DFT results

| compound | case | theory | remark | isotropic ¹⁷O hyperfine constant A$_{iso}$ [MHz] | uniaxial hyperfine constant b of the oxygen-17 nucleus (A∥ = a + 2b) [MHz] |
|---|---|---|---|---|---|
| theta-alumina | H$_\text{i}$–Va$_\text{Al}$ center, charge 0, spin 1, on the Al site with 4 O at a mean 1.77 Å, about C1 symmetry, nucleus: O with 3 Al at 1.80 to 1.94 Å, 3.05 Å from the atom with the most spin | r²SCAN on HSE06 geometries | in a test radical the isotropic part was over 25% off the all-electron value | -36.1 | -38.9 |
| baddeleyite (zirconia) | N$_\text{O}$–F$_\text{O}$ center, charge -1, spin 1/2, on the O site with 4 Zr at a mean 2.21 Å and the O site with 3 Zr at a mean 2.09 Å, about C1 symmetry, nucleus: O with 4 Zr at 2.14 to 2.27 Å, 3.87 Å from the atom with the most spin | r²SCAN on HSE06 geometries | in a test radical the isotropic part was over 25% off the all-electron value | -3.20 | -3.28 |